We ran HSE06 ΔSCF on r²SCAN+rVV10 geometries on a surface Al atom (bonded to 3 N, and to O of the adsorbate; 1.9 Å below the adsorbate-free surface's top heavy atom; one of 2 alike) beside intact adsorbed acetic acid on AlN(0001), with three F for every four top Al atoms (coverage 1.00 per nm²) (remark: its lab check passed, but had no case like this; the slab has an unscreened polarization field; the slab's own field lowers the top's lines by roughly 0.55 eV against the substrate's; its calibration, in a metal, may not carry over; a bond of the surface opens) and found that its Al 2p3/2 core ionization energy (relative to the vacuum level of the surface with no adsorbate, calibrated using one experimental peak) is 80.50 eV. We ran HSE06 ΔSCF on r²SCAN+rVV10 geometries on a surface Al atom (bonded to 4 O, and to O of the adsorbate; 1.8 Å below the adsorbate-free surface's top heavy atom) beside intact adsorbed BuPO3H2 on amorphous Al2O3 with 7.2 OH groups/nm² (adsorbed at a surface density of 0.45 × 10¹⁴ per cm²) (remark: its lab check passed, but had no case like this; one small patch, and a learned potential made the glass; the surface is metastable, as it has a lower form; its calibration, in a metal, may not carry over) and found that its Al 2p3/2 core ionization energy (relative to the vacuum level of the surface with no adsorbate, calibrated using one experimental peak) is 79.81 eV. We ran RPBE ΔSCF on r²SCAN+rVV10 geometries on an Al atom (bonded to O and 2 C) of intact adsorbed AlMe2(OiPr) on clean Al(111) (adsorbed at a surface density of 0.91 × 10¹⁴ per cm²) (remark: its lab check passed, but had no case like this) and found that its Al 2p3/2 binding energy (referenced to the Fermi level, calibrated to one measured line) is 72.96 eV and its ΔEB(Al 2p3/2) relative to the substrate line is 0.31 eV.